Simulation summary

gas-phase dissociative electron attachment e⁻ + BMe(NH2)2 → BMe(NH2)⁻ + NH2 by B2GP-PLYP-D3(BJ)//ωB97X-D3(BJ) (remark: not checked against measurements) → thermochemical onset at 0 K 5.46 eV
gas-phase dissociative ionization e⁻ + iPr-amd → CH3CHNC(CH3)NCH(CH3)2⁺ + CH3 + 2 e⁻, parent molecule: the neutral radical of the N,N'-diisopropylacetamidinato ligand by B2GP-PLYP-D3(BJ)//ωB97X-D3(BJ) (remark: not checked against measurements) → thermochemical onset at 0 K 8.91 eV
the gas-phase dissociative ionization e⁻ + C2H5 → C2H4 + H⁺ + 2 e⁻, parent molecule: ethyl radical by r2SCAN-D4//ωB97X-D3(BJ) (remark: not checked against measurements) → thermochemical onset at 0 K 15.37 eV
the gas-phase ion-pair formation e⁻ + RuCpMe(CO) → RuCpMe⁻ + CO⁺ + e⁻ by ωB97M-V//ωB97X-D3(BJ) (remark: not checked against measurements; a ground state's spin is unsure) → thermochemical onset at 0 K 15.59 eV
O atom elimination from IrO(OH)2 upon gas-phase electron capture to leave the Ir(OH)2⁻ anion by ωB97M-V//ωB97X-D3(BJ) (remark: not checked against measurements) → thermochemical onset at 0 K 2.72 eV
H atom elimination from O2CH upon gas-phase electron capture to leave the CO2⁻ anion, parent molecule: the neutral radical of the formato ligand by PBE0-D3(BJ)//ωB97X-D3(BJ) (remark: not checked against measurements) → thermochemical onset at 0 K 0.01 eV
gas-phase dissociative ionization e⁻ + Mg(NEtMe)(OH) → Mg(NEtMe) + OH⁺ + 2 e⁻ by CCSD(T)//ωB97X-D3(BJ) (remark: not checked against measurements) → thermochemical onset at 0 K 17.71 eV
formation of the IrCl(NH2)⁺/Cl⁻ ion pair in electron collisions with free IrCl2(NH2) molecules by CCSD(T)//ωB97X-D3(BJ) (remark: not checked against measurements) → thermochemical onset at 0 K 8.42 eV
gas-phase dissociative electron attachment e⁻ + Ni(CO)3(thf) → Ni(CO)2(thf)⁻ (as loosely held pieces) + CO, thf: tetrahydrofuran by ωB97M-V//ωB97X-D3(BJ) (remark: not checked against measurements; the double hybrid and the other functionals disagree) → thermochemical onset at 0 K 0.88 eV
formation of the CH2Cl⁺/F⁻ ion pair in electron collisions with free CH2FCl molecules by PBE0-D3(BJ)//ωB97X-D3(BJ) (remark: not checked against measurements) → thermochemical onset at 0 K 10.20 eV
polar dissociation of an isolated Pt(CO)3(NH3) molecule to Pt(CO)3⁻ and NH3⁺ by electron impact by B2GP-PLYP-D3(BJ)//ωB97X-D3(BJ) (remark: not checked against measurements) → thermochemical onset at 0 K 9.00 eV
F atom elimination from CF3OCF3 upon gas-phase electron capture to leave the CF3OCF2⁻ anion, parent molecule: bis(trifluoromethyl) ether by CCSD(T)//ωB97X-D3(BJ) (remark: not checked against measurements) → thermochemical onset at 0 K 3.14 eV
the gas-phase dissociative electron attachment e⁻ + 2-C5F8 → CF3CF2CCCF2⁻ + F, parent molecule: octafluoro-2-pentyne by r2SCAN-D4//ωB97X-D3(BJ) (remark: not checked against measurements) → thermochemical onset at 0 K 2.44 eV
gas-phase dissociative ionization e⁻ + AgCp → Ag + Cp⁺ + 2 e⁻ by CCSD(T)//ωB97X-D3(BJ) (remark: not checked against measurements) → thermochemical onset at 0 K 9.97 eV
gas-phase CO⁺ formation via e⁻ + RuH2(CO)3 → RuH2(CO)2 + CO⁺ + 2e⁻ by PBE0-D3(BJ)//ωB97X-D3(BJ) (remark: not checked against measurements) → thermochemical onset at 0 K 15.68 eV
formation of the PbCl3⁺/Cl⁻ ion pair in electron collisions with free PbCl4 molecules by PBE0-D3(BJ)//ωB97X-D3(BJ) (remark: not checked against measurements) → thermochemical onset at 0 K 8.24 eV